AlBN2 (P3m1) by HSE06@PBE => calculated minimum direct energy gap 3.048 eV
As2Sb2Se3Te3 (Cm) by PBE+D3(BJ) => mean distance d_avg of the 3 nearest atoms from the As site 2.631 Å
W5MoN6 (P3m1), +1.12% shear strain between [0001] and [1-100] by DFT-PBEsol => ⟨d_NN⟩ 1.986 Å, shortest bond length from N to its first coordination sphere 1.974 Å, longest N–X distance (X = first-shell neighbor) 2.073 Å
Pt6CoNiSi8 (Cm), biaxially strained by +3% in the (001) plane by SevenNet-l3i5 (machine-learned potential) => E(ε) − E(0) 15.48 meV/atom, mean in-plane stress (negative in compression) 5.524 GPa
HgZn3S2Se2 (Pmm2) by Stillinger-Weber (force field) => volume 22.7 A^3/atom
Ca2In2O5 (C2/c) by SevenNet-l3i5 (machine-learned potential) => volume 14.2 A^3/atom
WTe2, 2D slab, -1% equibiaxial in-plane strain by DFT-r2SCAN => IP 4.83 eV
LaSi2TaO8 (I-4m2) by DFT-r2SCAN (remark: doubtful) => electron band mass 2.41 m_0